{"formula": "gas-phase dissociative ionization e⁻ + GeMe(SiH3) → GeMe + SiH3⁺ + 2 e⁻", "xc": "PBE0-D3(BJ)//ωB97X-D3(BJ)", "remark": "not checked against measurements", "thermochemical threshold energy at 0 K [eV]": 10.59}
{"formula": "the gas-phase dissociative electron attachment e⁻ + Hf(SiH3)4 → Hf(SiH3)3⁻ + SiH3", "xc": "B2GP-PLYP-D3(BJ)//ωB97X-D3(BJ)", "remark": "not checked against measurements; a ground state's spin is unsure", "thermochemical threshold energy at 0 K [eV]": 1.00}
{"formula": "gas-phase dissociative electron attachment e⁻ + GeH3(NHMe) → GeH3 + NHMe⁻", "xc": "CCSD(T)//ωB97X-D3(BJ)", "remark": "not checked against measurements", "thermochemical threshold energy at 0 K [eV]": 2.87}
{"formula": "the gas-phase dissociative electron attachment e⁻ + AsEt2 → AsEt⁻ + C2H5", "xc": "B2GP-PLYP-D3(BJ)//ωB97X-D3(BJ)", "remark": "not checked against measurements", "thermochemical threshold energy at 0 K [eV]": 1.63}
{"formula": "reaction BCl2(OH)(g) + e⁻ → BCl(OH)⁺(g) + Cl(g) + 2e⁻", "xc": "PBE0-D3(BJ)//ωB97X-D3(BJ)", "remark": "not checked against measurements", "thermochemical threshold energy at 0 K [eV]": 12.22}
{"formula": "reaction Rh(CO)(NH3)(g) + e⁻ → Rh(CO)⁻(g) + NH3(g)", "xc": "r2SCAN-D4//ωB97X-D3(BJ)", "remark": "not checked against measurements", "thermochemical threshold energy at 0 K [eV]": 0.01}
{"formula": "gas-phase ion-pair formation e⁻ + Zn(MeCp) → Zn⁺ + MeCp⁻ + e⁻", "xc": "ωB97M-V//ωB97X-D3(BJ)", "remark": "not checked against measurements", "thermochemical threshold energy at 0 K [eV]": 8.36}
{"formula": "gas-phase dissociative ionization e⁻ + GeCl3(NEt2) → GeCl3 + NEt2⁺ (rearranged) + 2 e⁻", "xc": "PBE0-D3(BJ)//ωB97X-D3(BJ)", "remark": "not checked against measurements", "thermochemical threshold energy at 0 K [eV]": 8.05}
{"formula": "the gas-phase dissociative ionization e⁻ + Rh(CO)(PH3) → Rh(CO)⁺ + PH3 + 2 e⁻", "xc": "r2SCAN-D4//ωB97X-D3(BJ)", "remark": "not checked against measurements", "thermochemical threshold energy at 0 K [eV]": 9.45}
{"formula": "Ti⁻ + I channel of DEA to gaseous TiI", "xc": "r2SCAN-D4//ωB97X-D3(BJ)", "remark": "not checked against measurements; includes a large, rough spin-orbit shift", "thermochemical threshold energy at 0 K [eV]": 2.92}
{"formula": "the gas-phase ion-pair formation e⁻ + MoF2Cl3 → MoFCl3⁺ + F⁻ + e⁻", "xc": "CCSD(T)//ωB97X-D3(BJ)", "remark": "not checked against measurements; some of this molecule's thresholds have a large triples correction", "thermochemical threshold energy at 0 K [eV]": 9.14}
{"formula": "gas-phase dissociative electron attachment e⁻ + Pd(allyl) → Pd⁻ + allyl", "xc": "r2SCAN-D4//ωB97X-D3(BJ)", "remark": "not checked against measurements", "thermochemical threshold energy at 0 K [eV]": 1.20}
{"formula": "the gas-phase dissociative electron attachment e⁻ + NbO(OMe) → Nb(OMe)⁻ + O", "xc": "PBE0-D3(BJ)//ωB97X-D3(BJ)", "remark": "not checked against measurements", "thermochemical threshold energy at 0 K [eV]": 6.77}
{"formula": "Cl-loss channel forming TeOCl⁻ in DEA to gaseous TeOCl2", "xc": "ωB97M-V//ωB97X-D3(BJ)", "remark": "not checked against measurements; a ground state's spin is unsure", "thermochemical threshold energy at 0 K [eV]": 0.35}
{"formula": "gas-phase dissociative ionization e⁻ + SeH(SMe) → Se(SMe)⁺ + H + 2 e⁻", "xc": "ωB97M-V//ωB97X-D3(BJ)", "remark": "not checked against measurements", "thermochemical threshold energy at 0 K [eV]": 11.26}
{"formula": "gas-phase ion-pair formation e⁻ + AlMe2Ph → AlMe2⁺ + Ph⁻ + e⁻", "xc": "CCSD(T)//ωB97X-D3(BJ)", "remark": "not checked against measurements", "thermochemical threshold energy at 0 K [eV]": 9.14}